First-principles data

Calculations on Zr-doped ZnO (P63mc, 2.08% of Zn sites substituted, 8.8×10²⁰ cm⁻³) (neutral dopants arranged periodically, fixed undoped r2SCAN cell, without spin-orbit interaction) with TASK on r2SCAN geometries (remark: the same calculation in HSE06 missed its lab check) yield an optical effective mass along c (undoped host with as many electrons in rigid bands) of 0.491 m_e and an optical effective mass perpendicular to c (undoped host with as many electrons in rigid bands) of 0.513 m_e.
With DFT-r2SCAN, we obtain for a Si antisite on the N site in β-trisilicon tetranitride (charge state -1, C1 symmetry, close to Cs) a mean distance from Si to 3 Si neighbours (for the defect's Si) of 2.153 Å and a net spin moment of 0 μB.
With rev-vdW-DF2, we obtain for Ir(cyclo[CCH2CH2CHCHCH2CH2CH])(EtCp) adsorbed on Si-terminated IrSi(011) (axes b < a < c) a shortest bond from adsorbate Ir to surface Si of 2.35 Å, a shortest bond from adsorbate Ir to surface Ir of 2.87 Å, a shortest bond from adsorbate C to surface Ir of 2.18 Å, a shortest bond from adsorbate C to surface Si of 1.90 Å, a longest C-C bond length within the adsorbate of 1.56 Å and a longest Ir-C bond length within the adsorbate of 2.42 Å.
Calculations on the reaction HfCp(NMe2)3 → Hf(C5H5)(NMe2)2* + NMe2* (HfCp(NMe2)3 = (cyclopentadienyl)tris(dimethylamido)hafnium) at a full inhibitor layer of pyridine (bound by pyridine → C5H4N* + ½ H2; 4.7 per nm²), less one molecule per cell, on bare W(110) (1.48 nm² cell) with rev-vdW-DF2//r2SCAN+rVV10 (remark: not checked against measurements; a structure isn't fully relaxed; from a constrained structure, not a true saddle; the inhibitors move aside, over an unknown barrier) yield a transition-state energy (relative to the separated reactants) of 2.40 eV, an activation barrier (from the adsorbed state) of 3.36 eV and a shift of the transition-state energy by the inhibitor (inhibited less uninhibited surface, each at its best site) of 4.78 eV.
Calculations on an isolated pair of neutral Be and Rb atoms (lowest electronic state found, classical scattering by the repulsive part of the potential, Rb striking Be at rest, by laboratory energy) with scalar-relativistic r2SCAN (remark: not checked against measurements) yield a nuclear stopping cross section (at 1048 eV) of 441 eV Å², a nuclear stopping cross section (at 3145 eV) of 654 eV Å², a nuclear stopping cross section (at 10484 eV) of 916 eV Å² and a nuclear stopping cross section (at 31451 eV) of 1050 eV Å².
With rev-vdW-DF2, we obtain for an ordered monolayer of the phosphonic acid C11H25O3P (R-PO(OH)2 → RPO3H* + ½ H2, R = undecyl) on adsorbate-free Co(0001) surface (packing density 3.81 molecules/nm², 1 per supercell) (remark: this kind of calculation missed its lab check) a monolayer thickness (from the uncoated surface's top atom to the molecules', not counting H) of 11.8 Å.
Calculations on a surface Si atom (bonded to 3 Si, and to O of the adsorbate; 0.2 Å below the adsorbate-free surface's top heavy atom) beside reacted SiMe3(OMe) (split into C3H9OSi (on Si) and CH3 (on Si)) on bare Si(100) in the p(2×2) buckled-dimer reconstruction (adsorbed at an areal density of 0.85/nm²) with r2SCAN+rVV10 (remark: other products may be lower) yield a shortest bond length Si-Si of 2.38 Å, a longest bond length Si-Si of 2.41 Å and a bond length Si-O (to the adsorbate) of 1.63 Å.
Calculations on the gas-phase dissociation MoO2(NEt2) → MoO(NEt2) + O with ωB97M-V//ωB97X-D3(BJ) (remark: not checked against measurements) yield a bond dissociation energy at 0 K of 6.49 eV.
With DFT-HSE06, we obtain for As at the O position in monoclinic gallium sesquioxide (charge 0, spin 1/2, on the O site with 3 Ga at a mean 1.91 Å, about Cs symmetry, nucleus: O with 4 Ga at 1.84 to 2.19 Å, 2.94 Å from the atom with the most spin) (remark: this charge is never the stable one) a principal ¹⁷O hyperfine value (smallest in size) of -16.6 MHz, a principal ¹⁷O hyperfine value (middle in size) of -17.1 MHz, a principal ¹⁷O hyperfine value (largest in size) of -30.3 MHz and a core-polarization part of the isotropic ¹⁷O hyperfine coupling of 3.25 MHz.
With rev-vdW-DF2, we obtain for CH<sub>2</sub>CHCCH* → CH<sub>2</sub>CHCC* + H* on Al/Ir-terminated IrAl(110) (remark: this method missed its lab check) an activation barrier from the adsorbed reactant of 1.56 eV and an energy of the transition state relative to the gas-phase reactant of -1.37 eV.
Calculations on the gas-phase reaction SiCl2F2 → SiClF2 + Cl with a collision-limit estimate on ωB97M(2)//PBE0-D3(BJ) with Lindemann falloff (remark: not checked against measurements) yield a log10 of an upper bound on the rate constant in s⁻¹ (300 °C, in 100 Pa of N2) of -27.1.
With DFT-r2SCAN, we obtain for one F atom replacing one O atom in amorphous In-Ga-Zn oxide (In:Ga:Zn atomic ratio 10:1:1) (charge -1, as a fluoride ion, with two electrons trapped near it, with F bonded to Ga at 1.91 Å, In at 2.28 Å, In at 2.35 Å) (remark: a learned potential made the glass; in a larger cell the conduction band may take its electrons) a highest harmonic wavenumber of the defect's atoms, with the host held of 435 cm-1 and a Bader charge of that F of -0.81 e.
Calculations on the initial uptake of bis(ethylcyclopentadienyl)ruthenium after the inhibitor acetylacetone (enol) (100 Pa; a layer with a one-molecule gap in each cell wherever it stays) on clean Mo(110) vs. SiOCH modelled as methylated a-SiO<sub>2</sub> with 2.8 Si-CH<sub>3</sub>/nm² and 1.4 OH/nm² (precursor partial pressure 10 Pa) with transition-state theory on rev-vdW-DF2//r2SCAN+rVV10 (no better than guessing on published processes) (remark: this method missed its lab check on sticking probabilities; first steps on ideal surfaces, not a film's selectivity; one patch of a glass that a learned potential made; the limits are for a further step that takes 1 s or no time; the slab may have a lower form; this approach missed its lab check on selectivity; uptake on Mo(110) may be too high; uptake on SiOCH may be too high) yield a lower limit of log10 of the uptake rate on Mo(110) over that on SiOCH (150 °C) of 4.7 and a upper limit of log10 of the uptake rate on Mo(110) over that on SiOCH (150 °C) of 7.6.
With DFT-r2SCAN, we obtain for interstitial Pt in 4H-SiC (space group P63mc) (in its lowest form at each charge) (remark: not checked against measurements) a relaxation volume (charge +2, Fermi level at the valence band top) of 21.7 Å³, a relaxation volume (charge +2, Fermi level at the conduction band bottom) of 22.4 Å³, a slope of the formation energy with tensile biaxial strain in the (001) plane (charge +2, Fermi level at the valence band top) of -620 meV/%, a slope of the formation energy with tensile strain under uniaxial stress along [100] (charge +2, Fermi level at the valence band top, minimum over orientations) of -259 meV/% and a slope of the formation energy with tensile strain under uniaxial stress along [100] (charge +2, Fermi level at the valence band top, maximum over orientations) of -243 meV/%.
Calculations on the elementary step Ir(CH<sub>2</sub>CHCH<sub>2</sub>)<sub>2</sub>(CH<sub>2</sub>CCH<sub>2</sub>)* + * → Ir(CH<sub>2</sub>CHCH<sub>2</sub>)<sub>2</sub>* + CH<sub>2</sub>CCH<sub>2</sub>* on Ir(211) with rev-vdW-DF2 (remark: this method missed its lab check) yield an activation barrier from the adsorbed reactant of 0.10 eV.
With r2SCAN-D4//ωB97X-D3(BJ), we obtain for the gas-phase ion-pair formation e⁻ + IrOBr4 → IrOBr3⁺ + Br⁻ + e⁻ (remark: not checked against measurements) a thermochemical threshold energy at 0 K of 7.04 eV.